We ran r2SCAN meta-GGA on the (112) surface plane of MgNa$_{2}$GeO$_{4}$ (I$\bar{4}$, no. 82) and found that its E$_{surf}$ is 1.16 J/m².

We ran r2SCAN+rVV10 on příbramite (CuSbSe$_{2}$) (Pnma, no. 62) and found that its compression modulus is 49 GPa.